{"compound": "manganese interfacial diffusion at the coincidence-lattice interface of Cu(111) against Ti(0001)", "system": "coincidence lattice with 4:3 surface cells, θ = 30°, ε(Ti) = -0.6%, -0.6%", "method": "GGA-PBEsol", "remark": "the same calculation in r2SCAN missed its lab check; an idealized interface", "energy difference between substitutional Mn and the most stable state of Mn there [eV]": 0.00, "substitutional manganese–copper vacancy pair energy relative to the most stable manganese state there [eV]": 0.68}
{"compound": "Mn diffusion along the Σ19 (331)[1-10] symmetric tilt grain boundary in fcc Cu", "method": "r²SCAN", "remark": "this method missed its lab check", "energy difference between substitutional Mn and the most stable state of Mn there [eV]": 0.00, "substitutional manganese–copper vacancy pair energy relative to the most stable manganese state there [eV]": 0.40, "energy penalty for Mn as an interstitial or interstitialcy relative to its most stable state there [eV]": 0.71}